Simulation summary

Si substituting for Al in Ag6AlBi (Pmm2) (1 in 4) was studied in DFT-PBE, where its density of states within about 0.4 eV of the Fermi energy equals 0.287 states/eV per atom.
Pt2SSe3 (P3m1) was studied in PBE+D3(BJ), where its unit cell dimension a equals 3.724 angstrom and its c equals 9.513 angstrom.
HfPdSi (Pnma) was studied in revPBE (remark: doubtful: it includes the strain energy of another functional's geometry), where its formation energy from the elements equals -0.91 eV atom⁻¹.
wurtzite boron phosphide(11-20) (P63mc) (t_film = 9.5 Å) was studied in RPBE, where its computed VBM–CBM gap equals 1.28 eV. Measurements on bulk BP (zinc blende, F-43m) find a band gap of 2.0 eV.